r2SCAN meta-GGA gives the 197Au Mössbauer spectrum of AuZnSn2 (space group R3m) a gold quadrupole splitting Δ of 1.00 mm/s, a zz component of the Au electric-field-gradient tensor in its principal axis system of 9.39 ×10²¹ V/m² and an asymmetry parameter η of the Au EFG tensor of 0.01.

r2SCAN meta-GGA gives 197Au Mössbauer spectroscopy of AuGe$_{2}$PdSr (space group No. 119) a gold quadrupole splitting Δ of 0.50 mm/s, a zz component of the Au electric-field-gradient tensor in its principal axis system of 4.68 ×10²¹ V/m² and an asymmetry parameter η of the Au EFG tensor of 0.00.

r2SCAN meta-GGA predicts that 193Ir Mössbauer spectroscopy of Ge$_{13}$Ir$_{4}$Tb$_{3}$ (space group No. 223) has an iridium quadrupole splitting Δ of 0.96 mm/s, a zz component of the Ir electric-field-gradient tensor in its principal axis system of 6.25 ×10²¹ V/m² and an asymmetry parameter η of the Ir EFG tensor of 0.00.

r2SCAN meta-GGA predicts that 193Ir Mössbauer spectroscopy of Fe$_{6}$IrRh (space group No. 123) has an iridium quadrupole splitting Δ of 0.64 mm/s, a zz component of the Ir electric-field-gradient tensor in its principal axis system of 4.14 ×10²¹ V/m² and an asymmetry parameter η of the Ir EFG tensor of 0.00.

r2SCAN+rVV10 predicts that the 193Ir Mössbauer spectrum of RbSrIrCl6 (space group P312) has an iridium quadrupole splitting Δ of 0.01 mm/s, a zz component of the Ir electric-field-gradient tensor in its principal axis system of 0.049 ×10²¹ V/m² and an asymmetry parameter η of the Ir EFG tensor of 0.00.

r2SCAN meta-GGA predicts that 193Ir Mössbauer spectroscopy of Ge$_{2}$IrRhY$_{2}$ (space group No. 26) has an iridium quadrupole splitting Δ of 2.29 mm/s, a zz component of the Ir electric-field-gradient tensor in its principal axis system of 14.0 ×10²¹ V/m² and an asymmetry parameter η of the Ir EFG tensor of 0.63.

r2SCAN meta-GGA gives 197Au Mössbauer spectroscopy of Au$_{2}$SnZn$_{2}$ (space group No. 127) a gold quadrupole splitting Δ of -1.64 mm/s, a zz component of the Au electric-field-gradient tensor in its principal axis system of -14.5 ×10²¹ V/m² and an asymmetry parameter η of the Au EFG tensor of 0.66.

r2SCAN meta-GGA gives 197Au Mössbauer spectroscopy of AuLa$_{2}$Ru (space group No. 38) a gold quadrupole splitting Δ of 2.28 mm/s, a zz component of the Au electric-field-gradient tensor in its principal axis system of 20.6 ×10²¹ V/m² and an asymmetry parameter η of the Au EFG tensor of 0.49.

r2SCAN meta-GGA predicts that the 197Au Mössbauer spectrum of YAuZnGa2 (space group I-4m2) has a gold quadrupole splitting Δ of -0.90 mm/s, a zz component of the Au electric-field-gradient tensor in its principal axis system of -8.44 ×10²¹ V/m² and an asymmetry parameter η of the Au EFG tensor of 0.00.

r2SCAN meta-GGA predicts that the 197Au Mössbauer spectrum of Cu2Au2Bi (space group P4/mbm) has a gold quadrupole splitting Δ of 1.43 mm/s, a zz component of the Au electric-field-gradient tensor in its principal axis system of 13.5 ×10²¹ V/m² and an asymmetry parameter η of the Au EFG tensor of 0.01.

r2SCAN meta-GGA predicts that the 193Ir Mössbauer spectrum of Sr2IrO5 (space group Pnma) has an iridium quadrupole splitting Δ of -2.54 mm/s, a zz component of the Ir electric-field-gradient tensor in its principal axis system of -16.4 ×10²¹ V/m² and an asymmetry parameter η of the Ir EFG tensor of 0.15.

r2SCAN+rVV10 gives 197Au Mössbauer spectroscopy of AuO$_{2}$RbTl$_{2}$ (space group No. 58) a gold quadrupole splitting Δ of -5.17 mm/s, a zz component of the Au electric-field-gradient tensor in its principal axis system of -48.6 ×10²¹ V/m² and an asymmetry parameter η of the Au EFG tensor of 0.15.

r2SCAN+rVV10 gives 193Ir Mössbauer spectroscopy of Cl$_{6}$HIr (space group No. 12) an iridium quadrupole splitting Δ of -3.08 mm/s, a zz component of the Ir electric-field-gradient tensor in its principal axis system of -18.5 ×10²¹ V/m² and an asymmetry parameter η of the Ir EFG tensor of 0.71.

r2SCAN meta-GGA gives the 193Ir Mössbauer spectrum of FeIrAs6 (space group C2/m) an iridium quadrupole splitting Δ of -0.42 mm/s, a zz component of the Ir electric-field-gradient tensor in its principal axis system of -2.40 ×10²¹ V/m² and an asymmetry parameter η of the Ir EFG tensor of 0.94.

r2SCAN meta-GGA predicts that 197Au Mössbauer spectroscopy of AlAuCa (space group No. 129) has a gold quadrupole splitting Δ of 0.35 mm/s, a zz component of the Au electric-field-gradient tensor in its principal axis system of 3.26 ×10²¹ V/m² and an asymmetry parameter η of the Au EFG tensor of 0.00.

r2SCAN meta-GGA gives 193Ir Mössbauer spectroscopy of Ir$_{3}$Y$_{2}$Zn (space group No. 166) an iridium quadrupole splitting Δ of -4.75 mm/s, a zz component of the Ir electric-field-gradient tensor in its principal axis system of -27.8 ×10²¹ V/m² and an asymmetry parameter η of the Ir EFG tensor of 0.82.

r2SCAN meta-GGA gives 193Ir Mössbauer spectroscopy of AlIrSi$_{2}$Sr (space group No. 119) an iridium quadrupole splitting Δ of -0.77 mm/s, a zz component of the Ir electric-field-gradient tensor in its principal axis system of -4.98 ×10²¹ V/m² and an asymmetry parameter η of the Ir EFG tensor of 0.00.

r2SCAN meta-GGA gives 193Ir Mössbauer spectroscopy of CuGa$_{2}$Ir$_{4}$Ni (space group No. 123) an iridium quadrupole splitting Δ of 0.58 mm/s, a zz component of the Ir electric-field-gradient tensor in its principal axis system of 3.56 ×10²¹ V/m² and an asymmetry parameter η of the Ir EFG tensor of 0.57.

r2SCAN meta-GGA gives 197Au Mössbauer spectroscopy of Au$_{2}$GaMg$_{3}$Y$_{3}$ (space group No. 189) a gold quadrupole splitting Δ of 1.96 mm/s, a zz component of the Au electric-field-gradient tensor in its principal axis system of 18.5 ×10²¹ V/m² and an asymmetry parameter η of the Au EFG tensor of 0.00.

r2SCAN meta-GGA predicts that 193Ir Mössbauer spectroscopy of Ca$_{2}$Ir$_{2}$La$_{3}$ (space group No. 12) has an iridium quadrupole splitting Δ of -1.71 mm/s, a zz component of the Ir electric-field-gradient tensor in its principal axis system of -11.1 ×10²¹ V/m² and an asymmetry parameter η of the Ir EFG tensor of 0.03.

r2SCAN meta-GGA gives 193Ir Mössbauer spectroscopy of Co$_{2}$IrPt$_{2}$Rh$_{2}$ (space group No. 12) an iridium quadrupole splitting Δ of 0.71 mm/s, a zz component of the Ir electric-field-gradient tensor in its principal axis system of 4.60 ×10²¹ V/m² and an asymmetry parameter η of the Ir EFG tensor of 0.05.

r2SCAN meta-GGA gives 193Ir Mössbauer spectroscopy of Ga$_{4}$IrRu$_{3}$ (space group No. 47) an iridium quadrupole splitting Δ of 1.31 mm/s, a zz component of the Ir electric-field-gradient tensor in its principal axis system of 8.45 ×10²¹ V/m² and an asymmetry parameter η of the Ir EFG tensor of 0.21.

r2SCAN meta-GGA predicts that 197Au Mössbauer spectroscopy of AuO$_{6}$Pm$_{3}$ (space group No. 2) has a gold quadrupole splitting Δ of 1.60 mm/s, a zz component of the Au electric-field-gradient tensor in its principal axis system of 14.6 ×10²¹ V/m² and an asymmetry parameter η of the Au EFG tensor of 0.45.

r2SCAN meta-GGA gives 193Ir Mössbauer spectroscopy of CuIr$_{2}$Ti (space group No. 123) an iridium quadrupole splitting Δ of 2.41 mm/s, a zz component of the Ir electric-field-gradient tensor in its principal axis system of 15.0 ×10²¹ V/m² and an asymmetry parameter η of the Ir EFG tensor of 0.49.

r2SCAN meta-GGA predicts that 193Ir Mössbauer spectroscopy of Ga$_{2}$In$_{2}$IrSr (space group No. 51) has an iridium quadrupole splitting Δ of 0.52 mm/s, a zz component of the Ir electric-field-gradient tensor in its principal axis system of 3.34 ×10²¹ V/m² and an asymmetry parameter η of the Ir EFG tensor of 0.00.

r2SCAN meta-GGA predicts that 193Ir Mössbauer spectroscopy of AsCoIrO$_{6}$ (space group No. 163) has an iridium quadrupole splitting Δ of 0.49 mm/s, a zz component of the Ir electric-field-gradient tensor in its principal axis system of 3.16 ×10²¹ V/m² and an asymmetry parameter η of the Ir EFG tensor of 0.00.

r2SCAN meta-GGA gives 193Ir Mössbauer spectroscopy of Ir$_{2}$La$_{3}$RhSn$_{3}$ (space group No. 189) an iridium quadrupole splitting Δ of 5.79 mm/s, a zz component of the Ir electric-field-gradient tensor in its principal axis system of 37.6 ×10²¹ V/m² and an asymmetry parameter η of the Ir EFG tensor of 0.00.

r2SCAN meta-GGA predicts that 193Ir Mössbauer spectroscopy of B$_{4}$CaIr$_{4}$ (space group No. 137) has an iridium quadrupole splitting Δ of 1.77 mm/s, a zz component of the Ir electric-field-gradient tensor in its principal axis system of 10.5 ×10²¹ V/m² and an asymmetry parameter η of the Ir EFG tensor of 0.75.

r2SCAN meta-GGA gives 197Au Mössbauer spectroscopy of AuGe$_{2}$Pd (space group No. 164) a gold quadrupole splitting Δ of -1.57 mm/s, a zz component of the Au electric-field-gradient tensor in its principal axis system of -14.8 ×10²¹ V/m² and an asymmetry parameter η of the Au EFG tensor of 0.00.

r2SCAN+rVV10 gives the Mössbauer hyperfine parameters of 193Ir in trigonal IrAsBr2 (space group P3m1) an iridium quadrupole splitting Δ of -0.06 mm/s, a zz component of the Ir electric-field-gradient tensor in its principal axis system of -0.40 ×10²¹ V/m² and an asymmetry parameter η of the Ir EFG tensor of 0.00.

r2SCAN meta-GGA gives 193Ir Mössbauer spectroscopy of AgIrLa$_{2}$ (space group No. 62) an iridium quadrupole splitting Δ of 2.26 mm/s, a zz component of the Ir electric-field-gradient tensor in its principal axis system of 13.1 ×10²¹ V/m² and an asymmetry parameter η of the Ir EFG tensor of 0.86.

r2SCAN meta-GGA predicts that 197Au Mössbauer spectroscopy of AuCaInMg (space group No. 12) has a gold quadrupole splitting Δ of 1.47 mm/s, a zz component of the Au electric-field-gradient tensor in its principal axis system of 13.8 ×10²¹ V/m² and an asymmetry parameter η of the Au EFG tensor of 0.15.